[r²SCAN+rVV10] C10H10N8Ni in P-1, No. 2: elastic modulus c24 = -1.0 GPa, elastic modulus c25 = 0.5 GPa, elastic modulus c26 = -1.1 GPa, elastic modulus c34 = -1.3 GPa, elastic modulus c35 = 5.5 GPa, elastic modulus c36 = -2.1 GPa
[r²SCAN+U] K2Fe(SO4)2·2H2O in P-1, No. 2: elastic modulus c24 = 6.1 GPa, elastic modulus c25 = -0.7 GPa, elastic modulus c26 = -0.5 GPa, elastic modulus c34 = 3.3 GPa, elastic modulus c35 = -4.7 GPa, elastic modulus c36 = -1.7 GPa